DFT-r2SCAN predicts that Cu₂LaP₂ (P4/nmm, #129) has a ρ_calc of 6.49 g/cc, an E_compound − E_competing phases of 24 meV per atom, a cohesive energy per atom of 4.52 eV atom⁻¹ and a Fermi-level density of states of 0.18 per eV per atom.
r2SCAN+rVV10 predicts that TlLaI4 (C2/m) has a heat of formation of -1.35 eV atom⁻¹.
r2SCAN+rVV10 predicts that a (001)-oriented LaCaTeI₃ surface (P2₁/m, #11) has a VBM depth below vacuum of 6.14 eV.
r2SCAN+rVV10 gives LiRu2Al3 (Cmmm) a heat of formation of -0.60 eV atom⁻¹.